Computed values

CdO3Sr2 in No. 71, (001) surface plane, 10.4 Å film by sX-LDA => valence band maximum below the vacuum level 3.55 eV
BCuO2 in No. 122, (110) surface plane, 12.2 Å film by HISS => valence band maximum below the vacuum level 6.40 eV
AuCl2K in No. 12, (100) surface plane, 4.1 Å film by r2SCAN meta-GGA => valence band maximum below the vacuum level 6.34 eV
PbN3Br in Pnma, (010) surface, 4.2 Å film by DFT (PBEsol) => valence band maximum below the vacuum level 6.32 eV
AgInTe3Zn in No. 8, (010) surface plane, 4.5 Å film by vdW-DF3-opt1 => valence band maximum below the vacuum level 5.33 eV
MoSeTe in No. 186, 2D form, 1 layer by HSE06 hybrid DFT (remark: doubtful) => valence band maximum below the vacuum level 5.90 eV
AsInO4 in No. 141, (110) surface plane, 9.7 Å film by WC => valence band maximum below the vacuum level 7.71 eV
BrSbSr2 in No. 141, (001) surface plane, 10.0 Å film by HISS+SOC => valence band maximum below the vacuum level 4.19 eV
HSe2Y, 2D form by DFT (PBEsol) => valence band maximum below the vacuum level 5.91 eV
Bi3InTe6 in No. 36, (110) surface plane, 9.6 Å film by PBEsol+D3(BJ) => valence band maximum below the vacuum level 5.39 eV
BiSbSe2Te in No. 11, 2D form, 1 layer by HSE06+D3 => valence band maximum below the vacuum level 6.02 eV
Ag2PbMnCl6 in R-3, (10-10) surface, 7.7 Å film by DFT (PBEsol) => valence band maximum below the vacuum level 5.99 eV
ClCsO3 in No. 160, (11-20) surface plane, 12.7 Å film by DFT (PBEsol) => valence band maximum below the vacuum level 6.42 eV
AlGe2MgY in No. 156, (11-20) surface plane, 6.4 Å film by HSE06 hybrid DFT => valence band maximum below the vacuum level 4.37 eV
NiO2, Cl substituting for O in a sheet, 1 in 24 by HSEsol (remark: doubtful) => valence band maximum below the vacuum level 8.22 eV
ordered Cd0.75Hg0.25Se in No. 26, (110) surface plane, 11.3 Å film by r2SCAN meta-GGA => valence band maximum below the vacuum level 5.92 eV